Computed values

With r2SCAN+rVV10, we obtain for a film of PdCoO2 (0001) on CdAs2O6 (10-12) a smallest cross-interface atomic separation of 1.95 Å and an interface dipole of -1.02 eV. Calculations on a Sn (101) contact on trigonal La2O3 (0001) with r2SCAN+rVV10 with HSE06 band edges (remark: this method failed a lab check: a barrier's change between two metals on one substrate) yield an electron Schottky barrier of 1.91 eV and a hole Schottky barrier of 3.36 eV. Calculations on a film of tetragonal YSi2 (101) on RbHoS2 (10-11) with r2SCAN+rVV10 yield a smallest cross-interface atomic separation of 2.64 Å and an interface dipole of 1.17 eV. With HSE06 hybrid DFT, we obtain for a film of ZnSnAs2 (110) on AlInAs2 (112) [zincblende (110)], fit 2 (remark: not checked against measurements) a valence-band edge of ZnSnAs2 above that of AlInAs2 of 0.25 eV and a conduction-band edge of ZnSnAs2 above that of AlInAs2 of -0.50 eV.